* anatase titanium(IV) oxide (I4_1/amd), Y incorporated on the Ti sublattice, charge +1, spin 1, about D2d symmetry, nucleus: Ti with 6 O at 1.83 to 2.14 Å, 2.14 Å from the atom with the most spin, mean of 4 alike: HSE06 (remark: a lower, rearranged state exists) smallest-magnitude principal value of the ⁴⁷Ti hyperfine tensor 1.18 MHz, ⁴⁷Ti hyperfine matrix eigenvalue with the second-largest absolute value 1.41 MHz, ⁴⁷Ti principal hyperfine coupling constant (largest in magnitude) 1.49 MHz, core-polarization (CP) term of the ⁴⁷Ti contact hyperfine interaction -0.47 MHz